Calculated properties

freestanding ZrO2 membrane with (-111) faces and 6 cation layers, derived from the monoclinic P21/c polymorph, 2×1 in-plane supercell, unpassivated by r2SCAN+rVV10 (remark: this method missed its lab check) → cation layer 1–2 spacing change vs. bulk (layer 1 at surface, avg. of both sides) 0.5 %, cation layer 2–3 spacing change vs. bulk (layer 1 at surface, avg. of both sides) 0.2 %, cation layer 3–4 spacing change vs. bulk (layer 1 at surface, avg. of both sides) 0.2 %
unsupported (001) nanosheet comprising 6 cationic layers of t-Hf0.5Zr0.5O2 (P42/nmc), indexing cell: 3.6 × 3.6 × 5.2 Å, cation order: alternating Hf/Zr planes, H2O coverage: 4 per 26 Å² cell on each face by r2SCAN+rVV10 (remark: not checked against measurements; the film left that phase as it relaxed, and what it became depends on the search) → cation layer 1–2 spacing change vs. bulk (layer 1 at surface, avg. of both sides) 2.0 %, cation layer 2–3 spacing change vs. bulk (layer 1 at surface, avg. of both sides) 1.0 %, cation layer 3–4 spacing change vs. bulk (layer 1 at surface, avg. of both sides) 1.4 %
unsupported (101) nanosheet comprising 8 cationic layers of t-HfO2 (P42/nmc), hkl relative to a 3.6 Å × 3.6 Å × 5.2 Å cell, unpassivated by r2SCAN+rVV10 (remark: this method missed its lab check) → cation layer 1–2 spacing change vs. bulk (layer 1 at surface, avg. of both sides) -1.9 %, cation layer 2–3 spacing change vs. bulk (layer 1 at surface, avg. of both sides) -0.2 %, cation layer 3–4 spacing change vs. bulk (layer 1 at surface, avg. of both sides) -0.2 %, cation layer 4–5 spacing change vs. bulk (layer 1 at surface, avg. of both sides) -0.1 %